DFT results

## Rh₃SiB (space group P2₁/m)
r2SCAN results
absorption cross section per unit volume of a small sphere in water from 400 to 700 nm: 14 μm²/μm³
absorption cross section per unit volume of a small sphere in water from 700 to 1350 nm: 5.8 μm²/μm³

## PdGaSb (space group P4₂/mmc)
r2SCAN results
absorption cross section per unit volume of a small sphere in water from 400 to 700 nm: 17 μm²/μm³
absorption cross section per unit volume of a small sphere in water from 700 to 1350 nm: 4.0 μm²/μm³

## ZrCrSi (space group P4/nmm)
r2SCAN results
absorption cross section per unit volume of a small sphere in water from 400 to 700 nm: 15 μm²/μm³
absorption cross section per unit volume of a small sphere in water from 700 to 1350 nm: 4.7 μm²/μm³

## ZnAl₃ (space group Cmmm)
r2SCAN results
absorption cross section per unit volume of a small sphere in water from 400 to 700 nm: 3.4 μm²/μm³
absorption cross section per unit volume of a small sphere in water from 700 to 1350 nm: 1.0 μm²/μm³

## ordered Hf₀.₅Ti₀.₅Mo₂ (space group F-43m)
r2SCAN results
absorption cross section per unit volume of a small sphere in water from 400 to 700 nm: 8.6 μm²/μm³
absorption cross section per unit volume of a small sphere in water from 700 to 1350 nm: 2.6 μm²/μm³

## Er₃Pd₈Sb₄ (space group Fm-3m)
r2SCAN results
absorption cross section per unit volume of a small sphere in water from 400 to 700 nm: 18 μm²/μm³
absorption cross section per unit volume of a small sphere in water from 700 to 1350 nm: 7.1 μm²/μm³

## LaAu₂In₃ (space group C2/m)
r2SCAN results
absorption cross section per unit volume of a small sphere in water from 400 to 700 nm: 16 μm²/μm³
absorption cross section per unit volume of a small sphere in water from 700 to 1350 nm: 3.4 μm²/μm³

## La2ZrPt3Si4 (space group P-4m2)
r2SCAN results
absorption cross section per unit volume of a small sphere in water from 400 to 700 nm: 16 μm²/μm³
absorption cross section per unit volume of a small sphere in water from 700 to 1350 nm: 5.8 μm²/μm³

## CaPd₂Ga₅ (space group Immm)
r2SCAN results
absorption cross section per unit volume of a small sphere in water from 400 to 700 nm: 16 μm²/μm³
absorption cross section per unit volume of a small sphere in water from 700 to 1350 nm: 3.8 μm²/μm³

## BaMg₃ (space group Fm-3m)
r2SCAN results
absorption cross section per unit volume of a small sphere in water from 400 to 700 nm: 18 μm²/μm³
absorption cross section per unit volume of a small sphere in water from 700 to 1350 nm: 5.7 μm²/μm³

## SrPd₂P₂ (space group P4/mmm)
r2SCAN results
absorption cross section per unit volume of a small sphere in water from 400 to 700 nm: 24 μm²/μm³
absorption cross section per unit volume of a small sphere in water from 700 to 1350 nm: 9.8 μm²/μm³

## Sr₃Ga₃Si (space group C2/m)
r2SCAN results
absorption cross section per unit volume of a small sphere in water from 400 to 700 nm: 17 μm²/μm³
absorption cross section per unit volume of a small sphere in water from 700 to 1350 nm: 6.2 μm²/μm³

## Mg₃AgZn₂ (space group Cmmm)
r2SCAN results
absorption cross section per unit volume of a small sphere in water from 400 to 700 nm: 8.0 μm²/μm³
absorption cross section per unit volume of a small sphere in water from 700 to 1350 nm: 1.6 μm²/μm³

## Sc₄Ni₃ (space group C2/m)
r2SCAN results
absorption cross section per unit volume of a small sphere in water from 400 to 700 nm: 17 μm²/μm³
absorption cross section per unit volume of a small sphere in water from 700 to 1350 nm: 6.8 μm²/μm³

## AgCu2TeSe (space group P21/m)
r2SCAN results
absorption cross section per unit volume of a small sphere in water from 400 to 700 nm: 6.8 μm²/μm³
absorption cross section per unit volume of a small sphere in water from 700 to 1350 nm: 19 μm²/μm³

## LaNi₅Ge₂ (space group Immm)
r2SCAN results
absorption cross section per unit volume of a small sphere in water from 400 to 700 nm: 20 μm²/μm³
absorption cross section per unit volume of a small sphere in water from 700 to 1350 nm: 4.5 μm²/μm³

## TaMoCo₄ (space group F-43m)
r2SCAN results
absorption cross section per unit volume of a small sphere in water from 400 to 700 nm: 10 μm²/μm³
absorption cross section per unit volume of a small sphere in water from 700 to 1350 nm: 3.8 μm²/μm³

## BaMg₅Pd₂ (space group Immm)
r2SCAN results
absorption cross section per unit volume of a small sphere in water from 400 to 700 nm: 34 μm²/μm³
absorption cross section per unit volume of a small sphere in water from 700 to 1350 nm: 3.0 μm²/μm³

## ZrTiCSb (space group P-6m2)
r2SCAN results
absorption cross section per unit volume of a small sphere in water from 400 to 700 nm: 17 μm²/μm³
absorption cross section per unit volume of a small sphere in water from 700 to 1350 nm: 5.5 μm²/μm³

## CaLa2Sc (space group P4/mmm)
r2SCAN results
absorption cross section per unit volume of a small sphere in water from 400 to 700 nm: 22 μm²/μm³
absorption cross section per unit volume of a small sphere in water from 700 to 1350 nm: 5.5 μm²/μm³

## PdPtCuSb (space group F-43m)
r2SCAN results
absorption cross section per unit volume of a small sphere in water from 400 to 700 nm: 19 μm²/μm³
absorption cross section per unit volume of a small sphere in water from 700 to 1350 nm: 8.0 μm²/μm³

## La₂RuZn (space group P2₁/m)
r2SCAN results
absorption cross section per unit volume of a small sphere in water from 400 to 700 nm: 13 μm²/μm³
absorption cross section per unit volume of a small sphere in water from 700 to 1350 nm: 4.7 μm²/μm³

## alpha-LiBi
r2SCAN results
absorption cross section per unit volume of a small sphere in water from 400 to 700 nm: 20 μm²/μm³
absorption cross section per unit volume of a small sphere in water from 700 to 1350 nm: 6.2 μm²/μm³

## Sr₂GaBr (space group P2₁/m)
r2SCAN+rVV10 results
absorption cross section per unit volume of a small sphere in water from 400 to 700 nm: 27 μm²/μm³
absorption cross section per unit volume of a small sphere in water from 700 to 1350 nm: 6.3 μm²/μm³